According to rev-vdW-DF2, a sheet of ZnSiTe3 (R3m, No. 160) (layer count 2) has a N(E) within ~0.2 eV of EF of 0.426 states/eV per atom. According to HSE06@PBE, the (010) face of ordered AlAs0.75Sb0.25 (Cm, No. 8) (t_film = 6.2 Å) has an IP of 5.6 eV.